Computed values

compound; symmetry; method; E_f [eV atom⁻¹]
MgZrNi2Bi2; I-42d, no. 122; PBEsol; -0.41